Computed values

Calculations on the W₂NiB₂ (010) surface (Immm) (t_film = 9.1 Å) with GGA-PBEsol yield a workfunction of 5.21 eV.
With HSE06 hybrid DFT, we obtain for a (110)-oriented film of W₂Mo₃ (roughly 9 Å in thickness, outermost Mo sites occupied by Co) (remark: doubtful: the result may owe much to the strain of another method's geometry) a magnetic moment per atom of 0.56 μ_B/atom.